According to PBEsol, monoclinic Cs6ZnSnS6 (Cm, #8) ((100) plane strained biaxially by -1.2%) has a CBM effective mass of 0.42 m_0. At the PBE+rVV10L level, NiAs-type CrSb (P63/mmc) (+2% uniaxial strain along [11-20]) shows a magnetic moment per atom of 1.41 μB per atom. At the WC level, hexagonal TaAl5 (P6322, #182) shows a calculated Eg of 0.00 eV. According to PBE, monoclinic Pt4GeSi3 (Pm, #6) has a volume of 15.8 A^3/atom. According to r2SCAN, trigonal ZnSiN2 (P3m1, #156) ((0001) plane strained biaxially by +2.4%) has a calculated direct band gap of 0.751 eV. According to r2SCAN, cubic V4C3N (Pm-3m, #221) has a volume of 8.9 A^3/atom. According to rev-vdW-DF2, Cd2OS (P3m1) (+2.4% biaxial strain in the (0001) plane) has a strain energy Es of 6.760 meV atom⁻¹ and an average in-plane normal stress (+ tensile, − compressive) of 2.043 GPa. According to MACE-MPA-0 (machine-learned potential), LuIn2GaO6 (P-6m2) has a volume of 13.2 A^3/atom. At the r2SCAN level, pyrochlore Lu2Hf2O7 (Fd-3m, #227) shows a CBM effective mass of 0.55 m_0. At the SevenNet-0 (machine-learned potential) level, RbCdBr3 (P63mc) (remark: without LO-TO splitting) shows a top zone-centre optical mode of 168 1/cm. According to PBEsol, rhombohedral AgHF2 (R-3m, #166) (at 4 GPa) has a volume of 11.1 A^3/atom. At the r2SCAN level, tetragonal ThPd2Ge2 (I4/mmm, #139) shows a density of 10.35 g/cc, a mean nearest-neighbour (NN) spacing of 2.653 Å, an a of 4.323 Å, a unit cell dimension c of 10.13 Å and an average of the 4 shortest interatomic distances from the Pd site of 2.524 Å.